DFT results

the gas-phase reaction TaF4Br → TaF3Br + F was studied in PBE0-D3(BJ), where its enthalpy of bond dissociation at 298 K equals 553.5 kJ/mol and its ΔS of reaction at T = 298 K and p = 1 bar equals 152 J/(mol K).
Within PBEsol, polar Pca2₁ ZrO2 containing Gd on 12.5% of cation sites together with compensating O-site vacancies on 3.12% of O sites ((001) film at 0% biaxial strain, one quasi-random Zr28Gd4O62 cell, single domain, axis 1 the long one and 3 along the polarization as counted from fluorite) (remark: not checked against measurements; a more distorted form of the stress-free polar phase is lower) is found to have a 33 component of the piezoelectric stress tensor e of -1.02 C/m², a 31 component of the piezoelectric stress tensor e of -0.14 C/m², a 32 component of the piezoelectric stress tensor e of -1.05 C/m², a 15 component of the piezoelectric stress tensor e of 0.03 C/m² and a 24 component of the piezoelectric stress tensor e of 0.87 C/m².
Within HSE06, lanthanum-doped wurtzite AlN (33.3% of cation sites) (stress-free, one quasi-random Al32La16N48 cell) is found to have a clamped static relative permittivity perpendicular to the c axis of 15.17 and a clamped static relative permittivity along the c axis of 17.49.
Within ωB97X-D3(BJ), gaseous Si2H5Cl⁺ (doublet, cation of: chlorodisilane) is found to have a zero-point vibrational energy (ZPVE) of 1.141 eV, a lowest harmonic wavenumber ν̃_min of 81 cm-1 and a maximum harmonic wavenumber ν̃_max of 2334 cm-1.
HfO2 in space group Pca2₁ (No. 29) ((101) film at +1% biaxial strain, uniform polarization reversal with the polar and spacer layers swapping roles) was studied in HSE06 on r2SCAN+rVV10 geometries (remark: not checked against measurements; may be too low, as this method's own top may lie elsewhere), where its ΔE_sw (switching barrier) equals 43.0 meV per formula unit.
Within r2SCAN-D4//ωB97X-D3(BJ), the gas-phase dissociative ionization e⁻ + Mo(NtBu)Me → Mo(NtBu)⁺ + CH3 + 2 e⁻ (remark: not checked against measurements) is found to have a thermodynamic energy threshold E_thr at 0 K of 8.64 eV.
CH3CHCH2_ad → CH2CHCH2_ad + H_ad on δ-Ni2Si (100) (Ni-terminated, axes b < a < c) was studied in rev-vdW-DF2 (remark: not checked against measurements), where its reaction energy with each species adsorbed separately equals 0.22 eV.
Cl interstitial defect in amorphous InGaZnO4, cooling rate = 270 K/ps (mean over sites, Fermi level at the conduction band minimum, against ½Cl2) was studied in DD-PBE0 (remark: a learned potential made the glass; not checked against measurements), where its E_f (q = -1) equals -1.52 eV.
Within r2SCAN+rVV10, Sn substituting for Al at the 180° domain wall on (10-10) in wurtzite AlN (the zigzag inversion boundary IDB*, charge +1, one defect per 93 Å² of wall) is found to have a smallest Sn bond length, most stable domain-wall configuration of 2.02 Å, a Bader charge of Sn at its most stable site at the domain wall of 2.05 e, a distance from Sn to its nearest bonded neighbour in the preferred domain of 2.02 Å and a Bader charge on Sn in the energetically favored domain of 2.05 e.
the gas-phase dissociation FeCpMe(CO) → FeCp(CO) + CH3 was studied in PBE0-D3(BJ)//ωB97X-D3(BJ) (remark: not checked against measurements), where its bond dissociation energy at 0 K equals 1.73 eV.
Within r2SCAN + harmonic transition-state theory, interstitial S diffusion in cubic Ir (space group Fm-3m) (under 1 bar each of H2S and H2, as if the solution stayed dilute and no compound formed) (remark: not checked against measurements; the small cell strains the interstitial, raising its energy; the small cell strains the saddle, raising its energy) is found to have a log₁₀[Φ/(atoms m⁻¹ s⁻¹)] at 100 °C of -76.7, a log₁₀[Φ/(atoms m⁻¹ s⁻¹)] at 400 °C of -33.8 and a log₁₀[Φ/(atoms m⁻¹ s⁻¹)] at 800 °C of -13.8.
an isolated pair of neutral V and Kr atoms (lowest electronic state found, positive if the Kr end is positive) was studied in scalar-relativistic r2SCAN, where its dipole moment at a separation of 0.6 Å equals 2.81 D, its dipole moment at a separation of 0.7 Å equals 2.16 D, its dipole moment at a separation of 0.8 Å equals 1.61 D, its dipole moment at a separation of 0.9 Å equals 0.69 D, its dipole moment at a separation of 1 Å equals 0.25 D and its dipole moment at a separation of 1.1 Å equals 0.09 D.
the gas-phase dissociative electron attachment e⁻ + AlMe3(SMe2) → AlMe2(SMe2) + CH3⁻ was studied in B2GP-PLYP-D3(BJ)//ωB97X-D3(BJ) (remark: not checked against measurements), where its thermodynamic energy threshold E_thr at 0 K equals 3.59 eV.
Within HSE06, a Si atom (bonded to 2 O at 1.64 to 1.67 Å and 2 Si at 2.33 to 2.38 Å; 2.4 Å from the defect's centre; 0.8 Å into the Si from the interface) at a Si vacancy (charge -1; spin moment 1 μB; 1.0 Å into the Si from the interface) in a stack of SiO2 on (110)-oriented Si (remark: one small model of the interface) is found to have a ground-state Si partial charge from intrinsic atomic orbitals of 0.99 e.
A B substitutional on Hf (B_Hf) in zircon-type HfSiO4 was studied in HSE06 (remark: a further charge may be stable; not checked against measurements), where its max. stable charge state q equals 3 e and its lowest stable charge state equals -1 e.
Within PBE0-D3(BJ)//ωB97X-D3(BJ), the removal of OCH2CF3 from gaseous ZrCl3(OCH2CF3) to leave ZrCl3 (remark: not checked against measurements) is found to have a bond dissociation energy at 0 K of 4.83 eV.
Within ωB97X-D3(BJ), gaseous Mo(O)H2 (name: dihydridooxomolybdenum) is found to have a d(Mo–O) of 1.642 Å, a centre-to-ligand Mo–H distance of 1.743 Å, a H–Mo–H valence angle of 125 degrees, a H-Mo-O bond angle (min.) of 117 degrees and a largest angle subtended at Mo by H and O of 118 degrees.
An inhibitor layer of bis(dimethylamino)dimethylsilane (bound by SiMe2(NMe2)2 → SiC6H17N2* + ½ H2) on clean Ru(0001) surface (1.57 nm² cell) was studied in rev-vdW-DF2//r2SCAN+rVV10 (remark: r2SCAN+rVV10 missed its lab check on layers' densities and losses), where its number of molecules per unit area at saturation (until sites run out or further molecules gain over 1.5 eV less than the first) equals 1.9 molecules per nm².
Within r2SCAN+rVV10//rev-vdW-DF2, MoOI2* on O-precovered Mo(110), 8.0 O nm⁻² (1.12 nm² cell) (remark: the same calculation in rev-vdW-DF2 missed its lab check on clean surfaces; the layer rearranges into a higher form than its reference, and a lower one may exist) is found to have an E_ads (negative if bound) of -4.77 eV.
An O atom (bonded to H and C; donating an H bond to O) of intact adsorbed EtCOOH on dehydrated amorphous SiO2 surface exposing strained silicon atoms and bearing 1.4 free OH groups per square nanometer (coverage 0.69 per nm²) was studied in r2SCAN+rVV10 (remark: one small patch, and a learned potential made the glass; the surface is metastable, as it has a lower form; at best metastable, as a reacted form is lower), where its length of the O–H bond equals 1.09 Å, its length of the O–C bond equals 1.27 Å, its H···O distance of the donated hydrogen bond equals 1.34 Å and its vertical distance above the highest heavy atom of the adsorbate-free surface equals 0.5 Å.
the surface reaction TiNI2(ads) → TiI2(ads) + N(ads) on TiN(100) with mixed N/Ti termination was studied in optB88-vdW//rev-vdW-DF2 (remark: the same calculation in rev-vdW-DF2 missed its lab check; a much lower path may exist), where its activation barrier relative to the adsorbed reactant equals 3.54 eV.
the oxidation by aqueous H2O2 of the Si–Si bond in silicon modeled as a SiH(SiH3)(OH)–SiH3 cluster (3 further explicit waters, etchant at 1 mol/L, one-step oxidation) was studied in r2SCAN-D4/SMD//B3LYP-D4 (remark: this method missed its lab check; a lower path may exist), where its ΔG‡ at 25 °C (maximum rise in G from the reactants or any prior minimum) equals 63.5 kJ/mol and its decadic logarithm of the Eyring–Polanyi rate per bond in s⁻¹ at 25 °C with etchant at 1 mol dm⁻³ equals 1.7.
An Al interstitial defect (Al_i) in c-BN was studied in DD-RSH-CAM (remark: a lower state may be missing; the guest may have taken a host atom's site; this method missed its lab check on levels), where its ZPL (h⁺ capture at q = 0) equals 4.06 eV, its lattice reorganization energy λ (h⁺ capture, initial q = 0) equals 1.18 eV, its mean energy of the phonons coupled to hole capture by a centre of charge 0 equals 109 meV, its lower limit of the Huang-Rhys parameter for hole capture at q = 0 equals 10.8, its classical hole capture barrier (q = 0) equals 1.75 eV and its emission peak energy for radiative hole capture in charge state 0 equals 2.88 eV.
Within RPBE, interstitial N atom at a prismatic edge dislocation with b = 1/3⟨11-20⟩ in hexagonal Co (space group P63/mmc) (Burgers vector 1/3⟨11-20⟩, line along [0001], glide plane (1-100), one defect per 8.2 Å of line) is found to have a nearest-neighbor distance of N in the bulk of 1.86 Å, a Löwdin atomic charge on N (bulk) of -0.91 e and a Hirshfeld magnetic moment of N in the bulk of 0.01 Bohr magnetons.